DFT results

NaTlBr$_{2}$ (sodium thallium bromide) (No. 166) by DFT-HSE06 -> calculated lowest direct bandgap 3.85 eV, calculated energy gap including spin-orbit interaction 3.34 eV, calculated direct gap E$_{g}$,dir with spin-orbit coupling included 3.66 eV
CsSrCdF6 (Imma) by DFT-r2SCAN -> net magnetic moment μ 0.00 μB/atom
intermetallic Mg$_{2}$AgZnGa (No. 11) by DFT-r2SCAN -> Bader partial charge averaged over Mg sites 1.54 e, Bader partial charge averaged over Ag sites -1.61 e, Bader partial charge averaged over Zn sites -0.91 e, Bader partial charge averaged over Ga sites -0.56 e
Pt$_{5}$ZnP (platinum zinc phosphide) (No. 123) by DFT-r2SCAN -> interband part of Im ε(ω) at a photon energy of 0.5 eV 33, interband part of Im ε(ω) at a photon energy of 0.75 eV 24, interband part of Im ε(ω) at a photon energy of 1 eV 28, interband part of Im ε(ω) at a photon energy of 1.25 eV 44, interband part of Im ε(ω) at a photon energy of 1.5 eV 42, interband part of Im ε(ω) at a photon energy of 2 eV 32
intermetallic Fe$_{4}$Pt$_{5}$Ga (No. 123) by DFT-r2SCAN -> 4p orbital population per Ga atom (occupied states) 2.3, occupied Ga 4p band center relative to the Fermi level -5.48 eV
intermetallic Ba$_{6}$Zn$_{2}$Ga (No. 71) by DFT-r2SCAN -> Bader partial charge averaged over Ba sites 0.83 e, Bader partial charge averaged over Zn sites -1.29 e, Bader partial charge averaged over Ga sites -2.00 e
Mg1 O10 Si4 Sn1 (No. 130) by DFT-r2SCAN -> zz component of the Mg electric-field-gradient tensor in its principal axis system 0.56 ×10²¹ V/m², quadrupole asymmetry parameter for magnesium 0.00, magnitude of the Mg quadrupole coupling constant 2.71 MHz, position of the highest-frequency peak in the magnesium NQR spectrum 0.813 MHz, zz component of the Sn electric-field-gradient tensor in its principal axis system 4.61 ×10²¹ V/m², quadrupole asymmetry parameter for tin 0.00
intermetallic EuIn$_{2}$Sn (No. 123) by DFT-r2SCAN -> net magnetic moment μ 0.00 μB/atom